At the r²SCAN+rVV10 level, the TeSe$_4$I(001) surface (C2/m, monoclinic) shows a surface energy of 0.15 J/m2.
According to DFT (r2SCAN), the Ti$_3$AlRbO$_8$(20-1) surface (Cm, monoclinic) has a surface energy of 0.59 J/m2.
According to DFT (r2SCAN), the TaCaO$_2$N(010) surface (Pmc2$_1$, orthorhombic) has a surface energy of 1.16 J/m2.
At the DFT (r2SCAN) level, the double perovskite IrYSr$_2$O$_6$(111) surface (P2$_1$/c, monoclinic) (remark: perhaps lowered by a distortion) shows a surface energy of 1.33 J/m2.
According to DFT (r2SCAN), the Co$_{12}$Zr$_2$P$_7$(12-31) surface (P-6, hexagonal) has a surface energy of 1.95 J/m2.
According to DFT (r2SCAN), the (10-14) surface of InAl2F9 (P-3c1) has a surface energy of 1.04 J/m2.
At the r²SCAN+rVV10 level, the InCd$_2$AgS$_4$(010) surface (Cm, monoclinic) shows a surface energy of 0.53 J/m2.
According to DFT (r2SCAN), the Ta$_4$TiSr$_3$O$_{15}$(010) surface (Pc, monoclinic) has a surface energy of 1.08 J/m2.
At the r²SCAN+rVV10 level, the TiTe$_4$(332) surface (P4/mcc, tetragonal) (remark: perhaps lowered by a distortion) shows a surface energy of 0.39 J/m2.
At the DFT (r2SCAN) level, the Cu$_2$CaO$_2$(100) surface (I4$_1$/amd, tetragonal) (remark: may be polar) shows a surface energy of 0.98 J/m2.
At the r²SCAN+rVV10 level, the Sb$_3$AsTe$_6$(20-5) surface (P2$_1$/m, monoclinic) (remark: may be polar) shows a surface energy of 0.21 J/m2.
At the r²SCAN+rVV10 level, the (103) surface of MgNiIn4 (I4/mcm) (no spin) shows a surface energy of 0.83 J/m2.
According to DFT (r2SCAN), the (0001) surface of Y5N4 (P-3m1) has a surface energy of 1.02 J/m2.
At the DFT (r2SCAN) level, the HfLa$_3$Sb$_5$(11-20) surface (P6$_3$/mcm, hexagonal) shows a surface energy of 0.71 J/m2.
At the r²SCAN+rVV10 level, the Zr$_7$Ba$_2$O$_{16}$(11-23) surface (R-3, rhombohedral) shows a surface energy of 1.04 J/m2.
According to r²SCAN+U, the NiCrO$_4$·H$_2$O(110) surface (C2/c, monoclinic) has a surface energy of 0.59 J/m2.